First-principles data

SiO2 (amorphous, 4.1 surface OH per nm²), C atom (in C7H6O; bonded to H, O and C, and to O of the surface) of reacted benzaldehyde (inserted into a surface Si-O bond), coverage 0.69 per nm² by HSE06 ΔSCF on r2SCAN+rVV10 geometries (remark: not checked against measurements; one small patch, and a learned potential made the glass; the surface is metastable, as it has a lower form; other products may be lower) => core-level C 1s binding-energy shift (relative to C bonded to H, O and C in gaseous benzaldehyde) 0.95 eV
dimerized Si(100) (2×1) with one Si-H bond on every dimer atom vs. a-SiO2 with [OH] = 4.1 nm⁻², initial uptake of PCl3 with no inhibitor, precursor at 10 Pa by transition-state theory on rev-vdW-DF2//r2SCAN+rVV10 (no better than guessing on published processes) (remark: this method missed its lab check on sticking probabilities; first steps on ideal surfaces, not a film's selectivity; one patch of a glass that a learned potential made; the limits are for a further step that takes 1 s or no time; the slab has a lower form; this approach missed its lab check on selectivity) => lower limit of the log10 uptake rate ratio (H-terminated Si/SiO2) at 400 °C -3.7, lower limit of the log10 uptake rate ratio (H-terminated Si/SiO2) at 500 °C -3.4, lower limit of the log10 uptake rate ratio (H-terminated Si/SiO2) at 600 °C -4.1, upper limit of log10 selectivity (ratio of uptake rates) for H-terminated Si over SiO2 at 400 °C 0.0, upper limit of log10 selectivity (ratio of uptake rates) for H-terminated Si over SiO2 at 500 °C 0.0, upper limit of log10 selectivity (ratio of uptake rates) for H-terminated Si over SiO2 at 600 °C 0.1